crystal & space group & method & hole effective mass (harmonic mean over directions) [mₑ] \\
\hline
ordered Cs$_{0.5}$Na$_{0.5}$MgSb$_{0.25}$As$_{0.75}$ & I4mm, No. 107 & r2SCAN+rVV10 & 0.583 \\